Computed values

| compound | space group | case | theory | remark | result |
|---|---|---|---|---|---|
| AgZn2AlO4 | I-42m | Cl substituting for O, 1 in 20 | DFT-r2SCAN | doubtful | substitution energy 2.38 eV |
| LaCoPb2Si | Fmm2 | - | DFT-r2SCAN | - | density of states within about 0.4 eV of the Fermi level 0.392 states/eV per atom; shear modulus (Hill average) 38.77 GPa; Young's modulus (Hill average) 99.39 GPa; Poisson's ratio (Hill average) 0.282; longitudinal speed of sound in a polycrystal 3.714 km/s; transverse speed of sound in a polycrystal 2.047 km/s |